First-principles data

(101) surface of α-cristobalite SiO<sub>2</sub> with 4.9 Q³ silanols/nm², band of the bend of OH bonded to Si (mixed with the bend of OH bonded to Hf and Si; Si-O stretch of OH bonded to Si; the 2nd highest in wavenumber of 3 such; one mode per cell) at the reacting site after the step O-H* + Hf(OMe)4 → O-Hf(OMe)3* + MeOH, 1.6 nm² supercell by rev-vdW-DF2 (remark: not checked against measurements; the product may have lower forms) -> IR intensity per cell with the field normal to the surface 0.2 km/mol
bare Si(001) slab with the (2×1) reconstruction, band of the symmetric Si-H stretch of SiH3 bonded to Sn (one mode per cell) at the reacting site after the step SiH4(g) → SiH3* + H* (at the two atoms of one dimer (bare Si and bare Sn)), 2.4 nm² supercell by rev-vdW-DF2 (remark: not checked against measurements; the product may have lower forms) -> IR intensity per cell with the field normal to the surface 6.7 km/mol